First-principles data

hydrolysis of the In–As bond in the InAs cluster model In(OH)2(H2O)-AsH2 by H2O in aqueous solution, no extra explicit H2O, [etchant] = 1 M, hydrolytic pathway
functional: LC-ωPBE-D3(BJ)/SMD//B3LYP-D4
remark: this method missed its lab check; the change with temperature is unreliable; the metal has fewer neighbors than in many solids, so may react far more easily than its film; the metal may hold too few waters; ωB97M-V's barriers on metals are below measured ones
common logarithm of the transition-state theory (TST) rate per bond per second in pure water at 80 °C: -2.9
common logarithm of the transition-state theory (TST) rate per bond per second in pure water at 160 °C: -0.9

the aqueous cleavage of the Si-O bond of Si(OH)2F-OSi(OH)3 (a cluster model of SiO2) by acid hydrolysis with H3O⁺, 1 further explicit water, etchant at 1 mol/L, associative path
functional: r2SCAN-D4/SMD//B3LYP-D4
remark: this method missed its lab check; the change with temperature is unreliable; with so few waters the barrier may be far off
log10 of the Eyring rate constant per bond (s⁻¹) at 80 °C and 1 M etchant: -1.8
log10 of the Eyring rate constant per bond (s⁻¹) at 160 °C and 1 M etchant: -0.8

oxidation of the Si–Ge bond in the SiGe cluster model SiH2(GeH3)-GeH3 by H2O2 in aqueous solution, single-step oxidation, etchant concentration 1 mol L⁻¹, no added explicit H2O
functional: DLPNO-CCSD(T)/CBS//B3LYP-D4 plus ωB97M-V/SMD solvation
remark: this method missed its lab check; the change with temperature is unreliable; another saddle is lower in this method; ωB97M-V's barriers for Ge and SiGe are far above those from measured etch rates
log10 of the Eyring rate constant per bond (s⁻¹) at 80 °C and 1 M etchant: -14.0

the aqueous cleavage of the Zn-O bond of Zn(OH)(H2O)2-OGa(OH)2(H2O) (a cluster model of an oxide of In, Ga, Zn or Sn, such as IGZO or ITO) by H3PO4, 3 further explicit waters, etchant at 1 mol/L, a path on which the metal first binds the new group
functional: r2SCAN-D4/SMD//B3LYP-D4
remark: this method missed its lab check; the change with temperature is unreliable; the metal has fewer neighbors than in many solids, so may react far more easily than its film; the metal may hold too few waters; ωB97M-V's barriers on metals are below measured ones; forms with a further bridge, which can be much lower, were left out
log10 of the Eyring rate constant per bond (s⁻¹) at 80 °C and 1 M etchant: 8.6
log10 of the Eyring rate constant per bond (s⁻¹) at 160 °C and 1 M etchant: 9.1

wet-chemical oxidation of the Si-C bond of Si(OSiH3)2(OH)-CH3 (low-k organosilicate cluster model) by aqueous CH3CO3H, 3 additional explicit water molecules, 1 M etchant, stepwise oxidation
functional: LC-ωPBE-D3(BJ)/SMD//B3LYP-D4
remark: this method missed its lab check; the change with temperature is unreliable
log10 of the Eyring rate constant per bond (s⁻¹) at 80 °C and 1 M etchant: -15.8

breaking of the Ga–O bond in the Ga2O3 model compound Ga(OH)2(H2O)-OGa(OH)2(H2O) by ethanoic acid under aqueous conditions, extra explicit waters: 3, etchant: 1 M, path: new group binds to the metal first
functional: ωB97M-V/C-PCM//B3LYP-D4
remark: this method missed its lab check; the change with temperature is unreliable; the metal has fewer neighbors than in many solids, so may react far more easily than its film; the metal may hold too few waters; ωB97M-V's barriers on metals are below measured ones; forms with a further bridge, which can be much lower, were left out
log10 of the Eyring rate constant per bond (s⁻¹) at 80 °C and 1 M etchant: 4.1

HF-mediated Si–N bond cleavage in the Si(NH2)3-NH2 cluster model of SiN_x in water, 1 M etchant, 6 more waters treated explicitly, associative channel
functional: PBE0-D3(BJ)/SMD//B3LYP-D4
remark: this method missed its lab check; the change with temperature is unreliable; ωB97M-V's Si-N barriers are far below those from measured etch rates
log10 of the Eyring rate constant per bond (s⁻¹) at 80 °C and 1 M etchant: 8.5

the aqueous cleavage of the Si-N bond of Si(OSi(OH)3)(OH)2-NHSiH3 (a cluster model of nitride with silica on it) by F⁻ with NH4⁺, 3 further explicit waters, etchant at 1 mol/L, its parts already together, associative path
functional: LC-ωPBE-D3(BJ)/SMD//B3LYP-D4
remark: this method missed its lab check; the change with temperature is unreliable; ωB97M-V's Si-N barriers are far below those from measured etch rates
log10 of the Eyring rate constant per bond (s⁻¹) at 80 °C and 1 M preassociated etchant: 3.8

hydrolysis of the W–O bond in the WO3 cluster model WO2(OH)-OWO2OH by H2O in aqueous solution, neat H₂O, hydrolytic route, 6 added explicit H₂O
functional: r2SCAN-D4/SMD//B3LYP-D4
remark: this method missed its lab check; the change with temperature is unreliable; the metal has fewer neighbors than in many solids, so may react far more easily than its film; the metal may hold too few waters; ωB97M-V's barriers on metals are below measured ones; forms with a further bridge, which can be much lower, were left out
common logarithm of the transition-state theory (TST) rate per bond per second in pure water at 80 °C: 5.2
common logarithm of the transition-state theory (TST) rate per bond per second in pure water at 160 °C: 6.5

aqueous-phase Ge–H bond breaking induced by NH2O⁻ in the GeH(SiH3)2–H cluster representing SiGe, adduct-free direct pathway, 1 M etchant, 3 added explicit waters
functional: PBE0-D3(BJ)/SMD//B3LYP-D4
remark: this method missed its lab check; the change with temperature is unreliable; ωB97M-V's barriers for Ge and SiGe are far above those from measured etch rates
log10 of the Eyring rate constant per bond (s⁻¹) at 80 °C and 1 M etchant: -6.8

the aqueous cleavage of the Cd-S bond of Cd(OH)(H2O)2-SH (a cluster model of CdS) by H3PO4, 3 further explicit waters, etchant at 1 mol/L, direct path with no adduct
functional: PBE0-D3(BJ)/SMD//B3LYP-D4
remark: this method missed its lab check; the change with temperature is unreliable; the metal has fewer neighbors than in many solids, so may react far more easily than its film; the metal may hold too few waters; ωB97M-V's barriers on metals are below measured ones
log10 of the Eyring rate constant per bond (s⁻¹) at 80 °C and 1 M etchant: 4.3
log10 of the Eyring rate constant per bond (s⁻¹) at 160 °C and 1 M etchant: 6.2

Hf–N bond scission by H3PO4(aq) in the HfF3-NH2 cluster model of an oxidized Hf nitride surface, extra explicit waters: 3, etchant: 1 M, path: new group binds to the metal first
functional: ωB97M-V/C-PCM//B3LYP-D4
remark: this method missed its lab check; the change with temperature is unreliable; the metal has fewer neighbors than in many solids, so may react far more easily than its film; the metal may hold too few waters; ωB97M-V's barriers on metals are below measured ones
log10 of the Eyring rate constant per bond (s⁻¹) at 80 °C and 1 M etchant: 5.5
log10 of the Eyring rate constant per bond (s⁻¹) at 160 °C and 1 M etchant: 6.8

the aqueous cleavage of the Si-O bond of Si(OH)3-OSi(OH)F2 (a cluster model of SiO2) by water (helped by H3PO4), 3 further explicit waters, etchant at 1 mol/L, associative path
functional: ωB97M-V/SMD//B3LYP-D4
remark: this method missed its lab check; the change with temperature is unreliable
log10 of the Eyring rate constant per bond (s⁻¹) at 80 °C and 1 M etchant: 0.2
log10 of the Eyring rate constant per bond (s⁻¹) at 160 °C and 1 M etchant: 0.2

water attack on the Ge-H bond of the GeH2(SiH3)-H cluster (model for SiGe), aided by NH3, in aqueous solution, adduct-free direct pathway, 1 M etchant, 3 added explicit waters
functional: ωB97M-V/C-PCM//B3LYP-D4
remark: this method missed its lab check; the change with temperature is unreliable; ωB97M-V's barriers for Ge and SiGe are far above those from measured etch rates
log10 of the Eyring rate constant per bond (s⁻¹) at 80 °C and 1 M etchant: -11.5

HF-induced splitting of TaO(OH)2-OTaO(OH)2 (Ta2O5 model cluster) at its Ta–O bond under aqueous conditions, no extra explicit waters, [etchant] = 1 mol/L, route where the incoming group first coordinates the metal
functional: LC-ωPBE-D3(BJ)/SMD//B3LYP-D4
remark: this method missed its lab check; the change with temperature is unreliable; the metal has fewer neighbors than in many solids, so may react far more easily than its film; the metal may hold too few waters; ωB97M-V's barriers on metals are below measured ones; forms with a further bridge, which can be much lower, were left out
log10 of the Eyring rate constant per bond (s⁻¹) at 80 °C and 1 M etchant: 2.1

Si–Si bond scission in SiH2(OH)-SiH3 (Si cluster model) by aqueous F⁻ in the presence of NH4⁺, microsolvated by 3 additional H2O, c(preassociated etchant) = 1 mol/L, associative path
functional: ωB97M-V/C-PCM//B3LYP-D4
remark: this method missed its lab check; the change with temperature is unreliable
log10 of the Eyring rate constant per bond (s⁻¹) at 80 °C and 1 M preassociated etchant: 3.6

Zr–N bond breaking by OH⁻(aq) in the ZrF3-NHZr(OH)3 cluster model of an oxidized Zr nitride surface, 1 M etchant, +3 explicit H2O, hydrolytic cleavage
functional: PBE0-D3(BJ)/SMD//B3LYP-D4
remark: this method missed its lab check; the change with temperature is unreliable; the metal has fewer neighbors than in many solids, so may react far more easily than its film; the metal may hold too few waters; ωB97M-V's barriers on metals are below measured ones; forms with a further bridge, which can be much lower, were left out
log10 of the Eyring rate constant per bond (s⁻¹) at 80 °C and 1 M etchant: 2.6

Si–Ge bond scission in aqueous SiH(GeH3)(OH)-GeH3, a molecular model of SiGe, by H2O with the aid of H3PO4, adduct-free direct pathway, 1 M etchant, 3 added explicit waters
functional: PBE0-D3(BJ)/SMD//B3LYP-D4
remark: this method missed its lab check; the change with temperature is unreliable; ωB97M-V's barriers for Ge and SiGe are far above those from measured etch rates
log10 of the Eyring rate constant per bond (s⁻¹) at 80 °C and 1 M etchant: -2.6
log10 of the Eyring rate constant per bond (s⁻¹) at 160 °C and 1 M etchant: -1.7

Si-N bond breaking in silicon nitride (modeled by the cluster Si(OH)2F-NHSiH3) by an aqueous F⁻/NH4⁺ etchant, microsolvated by 3 additional H2O, c(preassociated etchant) = 1 mol/L, associative path
functional: r2SCAN-D4/SMD//B3LYP-D4
remark: this method missed its lab check; the change with temperature is unreliable; ωB97M-V's Si-N barriers are far below those from measured etch rates
log10 of the Eyring rate constant per bond (s⁻¹) at 80 °C and 1 M preassociated etchant: 8.1

hydrolysis of the Sn–O bond in the SnO cluster model Sn(OH)-OSnOH by H2O in aqueous solution, neat H₂O, hydrolytic route, 3 added explicit H₂O
functional: r2SCAN-D4/SMD//B3LYP-D4
remark: this method missed its lab check; the change with temperature is unreliable; rough, as its top isn't a saddle; the metal has fewer neighbors than in many solids, so may react far more easily than its film; the metal may hold too few waters; ωB97M-V's barriers on metals are below measured ones; forms with a further bridge, which can be much lower, were left out
common logarithm of the transition-state theory (TST) rate per bond per second in pure water at 80 °C: 9.4
common logarithm of the transition-state theory (TST) rate per bond per second in pure water at 160 °C: 10.2

aqueous cleavage of the In-O bond of In(OH)2(H2O)-OSn(OH)3 (a cluster model of an oxide of In, Ga, Zn or Sn, such as IGZO or ITO) by water, neat H₂O, hydrolytic route, 3 added explicit H₂O
functional: ωB97M-V/C-PCM//B3LYP-D4
remark: this method missed its lab check; the change with temperature is unreliable; the metal has fewer neighbors than in many solids, so may react far more easily than its film; the metal may hold too few waters; ωB97M-V's barriers on metals are below measured ones; forms with a further bridge, which can be much lower, were left out
common logarithm of the transition-state theory (TST) rate per bond per second in pure water at 80 °C: 6.6
common logarithm of the transition-state theory (TST) rate per bond per second in pure water at 160 °C: 7.6

Si–Si bond scission by aqueous OH⁻ in SiF3-Si(GeH3)3 (SiGe cluster model), 1 M etchant, 3 more waters treated explicitly, associative channel
functional: LC-ωPBE-D3(BJ)/SMD//B3LYP-D4
remark: this method missed its lab check; the change with temperature is unreliable
log10 of the Eyring rate constant per bond (s⁻¹) at 80 °C and 1 M etchant: 1.6

reaction of ScCl2(H2O)–OSc(OH)2(H2O) (model compound for Sc2O3) with HF and the H3O⁺ ion that cleaves the Sc–O linkage in water, extra explicit H2O: 3, etchant: 1 mol/L, preassociated, pathway: metal binds incoming ligand first
functional: ωB97M-V/C-PCM//B3LYP-D4
remark: this method missed its lab check; the change with temperature is unreliable; the metal has fewer neighbors than in many solids, so may react far more easily than its film; the metal may hold too few waters; ωB97M-V's barriers on metals are below measured ones; forms with a further bridge, which can be much lower, were left out
log10 of the Eyring rate constant per bond (s⁻¹) at 80 °C and 1 M preassociated etchant: 7.6

the aqueous cleavage of the Si-Ge bond of Si(OH)2F-GeH3 (a cluster model of SiGe) by F⁻, 3 further explicit waters, etchant at 1 mol/L, associative path
functional: r2SCAN-D4/SMD//B3LYP-D4
remark: this method missed its lab check; the change with temperature is unreliable; ωB97M-V's barriers for Ge and SiGe are far above those from measured etch rates
log10 of the Eyring rate constant per bond (s⁻¹) at 80 °C and 1 M etchant: 7.1

the aqueous oxidation of the Si-H bond of Si(SiH3)(OH)2-H (a cluster model of silicon) by H2O2 with HF, 3 further explicit waters, etchant at 1 mol/L, its parts already together, multistep oxidation
functional: LC-ωPBE-D3(BJ)/SMD//B3LYP-D4
remark: this method missed its lab check; the change with temperature is unreliable
log10 of the Eyring rate constant per bond (s⁻¹) at 80 °C and 1 M preassociated etchant: -8.2

breaking of the Si-O bond in a cluster model of SiO2, Si(OH)F2-OSiH3, on reaction with OH⁻ in the aqueous phase, 1 further explicit water, etchant at 1 mol/L, associative path
functional: LC-ωPBE-D3(BJ)/SMD//B3LYP-D4
remark: this method missed its lab check; the change with temperature is unreliable; with so few waters the barrier may be far off
log10 of the Eyring rate constant per bond (s⁻¹) at 80 °C and 1 M etchant: 2.6

the aqueous cleavage of the Ge-O bond of Ge(OGeH3)(OH)2-OGeH3 (a cluster model of GeO2) by HF with H3O⁺, 3 further explicit waters, etchant at 1 mol/L, its parts already together, associative path
functional: PBE0-D3(BJ)/SMD//B3LYP-D4
remark: this method missed its lab check; the change with temperature is unreliable
log10 of the Eyring rate constant per bond (s⁻¹) at 80 °C and 1 M preassociated etchant: 6.3

aqueous-phase reaction of the HF2⁻ anion with the cyclic silicon nitride cluster SiF2NH(SiH2NH) that breaks the Si–N bond of SiF2-NH, 1 M etchant, 3 more waters treated explicitly, associative channel
functional: PBE0-D3(BJ)/SMD//B3LYP-D4
remark: this method missed its lab check; the change with temperature is unreliable; rough, as its top isn't a saddle; ωB97M-V's Si-N barriers are far below those from measured etch rates
log10 of the Eyring rate constant per bond (s⁻¹) at 80 °C and 1 M etchant: 6.8

aqueous cleavage of the Si-Ge bond of Si(OH)2-Ge on an edge of a ten-atom cage cut from silicon and capped with H, as on a (100) face, with Si elsewhere (a cluster model of SiGe) by F⁻, 1 M etchant, 3 more waters treated explicitly, associative channel
functional: PBE0-D3(BJ)/SMD//B3LYP-D4
remark: this method missed its lab check; the change with temperature is unreliable; ωB97M-V's barriers for Ge and SiGe are far above those from measured etch rates
log10 of the Eyring rate constant per bond (s⁻¹) at 80 °C and 1 M etchant: 4.9

water attack on the Si-H bond of the Si(GeH3)3-H cluster (model for SiGe), aided by NH3, in aqueous solution, 1 M etchant, 3 more waters treated explicitly, associative channel
functional: ωB97M-V/C-PCM//B3LYP-D4
remark: this method missed its lab check; the change with temperature is unreliable
log10 of the Eyring rate constant per bond (s⁻¹) at 80 °C and 1 M etchant: -4.7

Sc-O cleavage reaction in the wet etch of Sc silicate by aqueous OH⁻ (model cluster Sc(OH)2(H2O)-OSi(OH)3), 1 M etchant, +3 explicit H2O, hydrolytic cleavage
functional: PBE0-D3(BJ)/SMD//B3LYP-D4
remark: this method missed its lab check; the change with temperature is unreliable; the metal has fewer neighbors than in many solids, so may react far more easily than its film; the metal may hold too few waters; ωB97M-V's barriers on metals are below measured ones; forms with a further bridge, which can be much lower, were left out
log10 of the Eyring rate constant per bond (s⁻¹) at 80 °C and 1 M etchant: 6.5

breaking of the Ti-O bond in a cluster model of TiO2, Ti(OH)3-OTi(OH)3, on reaction with H2PO4⁻ in the aqueous phase, extra explicit waters: 3, etchant: 1 M, path: new group binds to the metal first
functional: LC-ωPBE-D3(BJ)/SMD//B3LYP-D4
remark: this method missed its lab check; the change with temperature is unreliable; the metal has fewer neighbors than in many solids, so may react far more easily than its film; the metal may hold too few waters; ωB97M-V's barriers on metals are below measured ones; forms with a further bridge, which can be much lower, were left out
log10 of the Eyring rate constant per bond (s⁻¹) at 80 °C and 1 M etchant: 5.2
log10 of the Eyring rate constant per bond (s⁻¹) at 160 °C and 1 M etchant: 6.6